formula & space group & method & calculated bandgap [eV] \\
\hline
Pb3Ga2O6 & I4/mmm & GW (G0W0@r2SCAN) & 2.19 \\